First-principles data

[DFT-r2SCAN] NaLiUS₃ (P2₁/m): U-site μ_spin magnitude (incl. SOC) = 1.71 μ_B
[DFT-r2SCAN] MgMn₂Pt₃ (P4/mmm): Mn-site μ_spin magnitude (incl. SOC) = 4.04 μ_B